Relaxed structures from a DFT study of the aqueous cleavage of the Si-N bond of Si(NH2)(OH)2-N(SiH3)2 (a cluster model of silicon nitride) by H3PO4 with H3O⁺; 3 further explicit waters, its parts already together

They can include metastable forms and fragments. Learned potentials proposed many of the starting structures.

The reactants' complex (22 H, 2 N, 10 O, 1 P and 3 Si atoms, charge +1, singlet), relaxed in B3LYP-D4 in a continuum of water:
38
pbc="F F F"
N 1.057 0.418 -1.955
Si 1.068 -0.738 -0.529
O -0.241 -1.655 -0.725
O 1.11 0.235 0.766
N 2.446 -1.723 -0.587
Si 4.015 -1.103 -0.092
Si 2.303 -3.398 -1.111
O -1.246 1.947 -1.505
P -1.251 2.808 -0.273
O -2.75 3.129 0.178
O -0.552 4.213 -0.575
O -0.567 2.274 0.96
O -2.524 -0.41 -1.206
O 0.092 -0.832 3.153
O -3.629 -0.31 1.287
O -1.825 0.823 2.681
H 0.218 1.052 -1.907
H 1.016 -0.074 -2.858
H -1.138 -1.254 -0.921
H -3.284 -0.386 0.36
H 5.055 -1.627 -1.007
H 3.973 0.375 -0.175
H 4.343 -1.512 1.295
H 1.45 -4.181 -0.189
H 1.739 -3.471 -2.48
H 3.673 -3.959 -1.103
H -3.357 3.35 -0.55
H 1.885 1.027 -1.989
H -0.792 4.609 -1.431
H -2.166 0.494 -1.411
H 0.513 1.038 0.83
H -3.049 -0.683 -1.974
H 0.6 -0.64 3.957
H 0.658 -0.54 2.406
H -3.814 -1.219 1.572
H -1.109 0.14 2.944
H -1.364 1.452 2.024
H -2.558 0.33 2.139

The products' complex (22 H, 2 N, 10 O, 1 P and 3 Si atoms, charge +1, singlet), relaxed in B3LYP-D4 in a continuum of water:
38
pbc="F F F"
N -2.258 2.341 1.579
Si -1.486 0.748 1.174
O -0.005 0.797 1.796
O -2.439 -0.362 1.821
N 1.855 -1.577 -0.083
Si 3.2 -2.068 -1.216
Si 1.843 -2.259 1.614
O -2.24 1.95 -2.492
P -0.966 1.211 -1.866
O -0.69 0.017 -2.715
O -1.515 0.685 -0.449
O 0.133 2.206 -1.61
O -0.501 -2.279 -1.362
O -0.613 4.125 0.212
O 1.955 1.245 0.095
O -2.242 -2.718 0.715
H -2.266 2.542 2.588
H -1.719 3.122 1.111
H 0.784 1.066 1.244
H -2.39 -1.303 1.45
H 2.977 -3.494 -1.516
H 4.459 -1.841 -0.479
H 3.071 -1.204 -2.403
H 2.46 -3.597 1.508
H 2.656 -1.339 2.43
H 0.436 -2.326 2.04
H 2.748 1.776 0.256
H 0.939 -1.831 -0.556
H -0.392 -3.017 -1.98
H -3.233 2.409 1.257
H -0.634 -1.465 -1.923
H 1.43 1.691 -0.621
H -1.058 4.865 -0.228
H -0.292 3.542 -0.518
H 1.862 -0.527 -0.03
H -1.788 -3.349 1.295
H -2.443 2.81 -2.085
H -1.633 -2.594 -0.055

An intermediate (22 H, 2 N, 10 O, 1 P and 3 Si atoms, charge +1, singlet), relaxed in B3LYP-D4 in a continuum of water:
38
pbc="F F F"
N 2.24 -1.627 -0.306
Si 0.833 -0.237 -0.623
O -0.334 -1.436 -0.641
O 1.382 0.385 0.828
N 1.556 0.274 -2.118
Si 2.168 -0.787 -3.356
Si 1.525 1.977 -2.518
O -0.47 1.005 -0.776
P -1.316 1.94 0.105
O -2.8 1.445 0.061
O -1.353 3.372 -0.563
O -0.754 2.107 1.482
O -2.905 -1.133 0.074
O 0.987 -0.98 3.171
O -3.114 -1.085 2.791
O -1.152 0.422 3.406
H 2.263 -2.415 -0.962
H 2.127 -2.044 0.625
H -0.066 -2.363 -0.576
H -3.032 -1.967 3.186
H 1.782 -0.26 -4.688
H 3.648 -0.911 -3.316
H 1.586 -2.14 -3.175
H 1.742 2.805 -1.311
H 2.65 2.211 -3.462
H 0.278 2.406 -3.197
H -2.919 0.432 0.045
H 3.175 -1.206 -0.311
H -1.714 3.408 -1.467
H -1.981 -1.328 -0.24
H 0.871 1.142 1.178
H -3.512 -1.579 -0.537
H 1.673 -0.802 3.832
H 1.305 -0.563 2.334
H -3.081 -1.223 1.813
H -0.3 -0.152 3.389
H -1.045 1.102 2.656
H -1.946 -0.195 3.165

An intermediate (22 H, 2 N, 10 O, 1 P and 3 Si atoms, charge +1, singlet), relaxed in B3LYP-D4 in a continuum of water:
38
pbc="F F F"
N 3.037 -1.811 -1.419
Si 1.329 -0.886 -1.113
O 0.647 -2.383 -0.999
O 1.651 -0.087 -2.532
N 1.869 -0.187 0.392
Si 1.386 -0.96 1.878
Si 2.884 1.219 0.507
O -0.365 -0.112 -1.04
P -0.961 1.183 -0.521
O -2.437 1.278 -1.019
O -0.181 2.38 -1.104
O -0.921 1.312 1.024
O -2.093 -2.868 -0.678
O 0.141 4.527 0.2
O -3.749 -0.775 -0.159
O -2.74 0.05 2.262
H 3.009 -2.4 -2.258
H 3.285 -2.424 -0.637
H -0.326 -2.443 -0.879
H -3.225 -1.586 -0.388
H 1.568 0.017 2.981
H -0.023 -1.406 1.832
H 2.233 -2.147 2.17
H 4.011 0.962 1.441
H 3.43 1.539 -0.832
H 2.147 2.4 1.023
H -3.024 0.488 -0.747
H 3.821 -1.163 -1.548
H -0.097 3.251 -0.552
H -2.354 -3.376 -1.464
H 0.969 0.526 -2.839
H -2.15 -3.504 0.054
H 0.803 4.355 0.892
H -0.652 4.823 0.677
H -4.666 -0.945 -0.426
H -3.272 -0.294 1.505
H -1.654 0.809 1.562
H -3.334 0.637 2.755

An intermediate (22 H, 2 N, 10 O, 1 P and 3 Si atoms, charge +1, singlet), relaxed in B3LYP-D4 in a continuum of water:
38
pbc="F F F"
N -2.479 -0.432 1.382
Si -0.864 0.58 0.955
O 0.037 -0.249 2.044
O -1.601 2.003 1.344
N 0.701 1.691 0.473
Si 0.292 3.151 -0.511
Si 1.761 2.041 1.9
O -1.831 -2.126 -1.618
P -0.605 -1.158 -1.589
O 0.676 -1.81 -1.18
O -0.96 0.028 -0.622
O -0.618 -0.559 -3.023
O 0.496 -2.825 1.354
O -2.077 -3.328 0.664
O 1.345 1.011 -3.479
O 2.54 0.182 -1.181
H -3.286 -0.149 0.815
H -2.374 -1.447 1.235
H 0.191 -1.222 1.931
H -2.524 2.02 1.636
H -0.84 2.842 -1.402
H -0.011 4.259 0.415
H 1.5 3.474 -1.302
H 0.917 2.318 3.075
H 2.536 3.256 1.548
H 2.68 0.907 2.1
H 0.167 0.075 -3.247
H 1.307 1.096 -0.132
H 0.748 -2.587 0.429
H -2.754 -0.315 2.363
H 1.22 -3.356 1.717
H 1.947 0.784 -2.728
H -1.156 -3.385 1.017
H -2.466 -4.213 0.733
H 1.832 0.782 -4.286
H 3.459 0.006 -0.933
H -1.966 -2.664 -0.763
H 2.06 -0.679 -1.135

An intermediate (22 H, 2 N, 10 O, 1 P and 3 Si atoms, charge +1, singlet), relaxed in B3LYP-D4 in a continuum of water:
38
pbc="F F F"
N 1.903 1.563 0.152
Si 0.789 0.065 0.69
O 0.986 0.613 2.237
O -0.362 -1.252 1.32
N 1.813 -1.133 -0.031
Si 2.416 -2.453 0.947
Si 2.203 -1.169 -1.732
O -0.41 0.729 -0.264
P -1.627 0.774 -1.234
O -2.469 2.021 -0.785
O -1.061 1.173 -2.635
O -2.415 -0.482 -1.298
O -3.573 1.78 1.59
O -1.35 -2.802 -0.491
O -2.429 -0.514 2.667
O 1.269 2.342 -2.651
H 1.6 2.417 0.633
H 1.857 1.785 -0.855
H 0.603 0.085 2.953
H -1.171 -0.953 1.866
H 3.814 -2.745 0.545
H 2.391 -2.06 2.374
H 1.619 -3.693 0.771
H 3.245 -0.173 -2.086
H 2.712 -2.527 -2.043
H 0.998 -0.892 -2.546
H -2.917 1.94 0.114
H 2.887 1.426 0.401
H -0.177 1.665 -2.652
H -4.54 1.692 1.549
H -3.414 2.568 2.138
H -0.707 -3.163 -1.12
H -0.696 -1.923 0.631
H -1.774 -2.031 -0.947
H -2.235 -0.342 3.601
H -2.827 0.319 2.321
H 1.232 3.308 -2.74
H 1.819 2.039 -3.392

The reactants' complex (22 H, 2 N, 10 O, 1 P and 3 Si atoms, charge +1, singlet), relaxed in B3LYP-D4 in a continuum of water:
38
pbc="F F F"
N -1.577 -1.508 1.513
Si -1.138 -0.547 0.025
O -0.909 0.97 0.537
O 0.174 -1.34 -0.496
N -2.406 -0.599 -1.1
Si -2.235 -1.583 -2.55
Si -3.847 0.384 -0.886
O 2.943 0.577 0.611
P 2.881 0.94 -0.915
O 2.499 2.446 -0.989
O 4.405 0.881 -1.341
O 2.004 0.038 -1.713
O 2.313 -1.84 1.255
O 0.011 2.989 -1.125
O 0.922 1.516 2.336
O 0.515 -1.095 3.31
H -1.671 -2.514 1.321
H -2.465 -1.209 1.938
H -0.252 1.198 1.264
H 0.863 -0.833 -1.03
H -1.07 -1.149 -3.355
H -3.475 -1.391 -3.337
H -2.077 -3.014 -2.199
H -3.783 1.619 -1.703
H -3.943 0.744 0.548
H -5.038 -0.399 -1.289
H 2.783 -0.404 0.851
H 1.489 2.66 -1.057
H 4.578 1.039 -2.287
H 1.564 -1.973 0.635
H 2.94 -2.562 1.091
H 1.242 -1.492 2.787
H -0.441 2.291 -0.597
H -0.325 2.888 -2.029
H 1.743 1.399 1.814
H 0.961 2.407 2.717
H 0.649 -0.132 3.186
H -0.829 -1.403 2.257

A reactant or product on its own (6 H, 1 N, 6 O, 1 P and 1 Si atoms, singlet), relaxed in B3LYP-D4 in a continuum of water:
15
pbc="F F F"
N 0.238 0.433 1.567
Si 0.401 -0.918 0.52
O -0.69 -2.103 0.738
O 1.957 -1.375 0.586
O 0.026 -0.378 -1.01
P -0.271 1.011 -1.699
O 0.506 1.252 -2.922
O -0.061 2.079 -0.565
O -1.814 0.987 -2.06
H -0.605 0.479 2.143
H 1.047 0.683 2.138
H -0.661 -2.644 1.542
H 2.31 -2.038 -0.027
H 0.042 1.656 0.357
H -2.424 0.877 -1.308

A reactant or product on its own (6 H, 1 N, 6 O, 1 P and 1 Si atoms, singlet), relaxed in B3LYP-D4 in a continuum of water:
15
pbc="F F F"
N 0.875 -1.817 0.147
Si -0.658 -0.833 -0.065
O -1.263 -0.397 1.315
O -1.439 -1.802 -1.097
O -0.087 0.523 -0.846
P -0.001 2.027 -0.308
O 1.549 2.299 -0.086
O -0.514 3.006 -1.281
O -0.695 1.983 1.082
H 1.342 -2.028 -0.747
H 1.568 -1.328 0.732
H 0.699 -2.724 0.603
H -2.348 -1.611 -1.378
H 1.981 1.743 0.588
H -1.011 0.959 1.341

A reactant or product on its own (6 H, 1 N, 6 O, 1 P and 1 Si atoms, singlet), relaxed in B3LYP-D4 in a continuum of water:
15
pbc="F F F"
N 0.869 -1.776 0.163
Si -0.637 -0.791 -0.14
O -1.317 -0.472 1.285
O -1.437 -1.796 -1.104
O -0.117 0.573 -0.846
P 0.018 2.109 -0.282
O 1.612 2.288 -0.186
O -0.462 3.03 -1.341
O -0.597 2.108 1.087
H 1.362 -2.026 -0.708
H 1.553 -1.276 0.749
H 0.667 -2.664 0.646
H -2.341 -1.618 -1.411
H 2.019 1.822 0.565
H -1.193 0.487 1.523
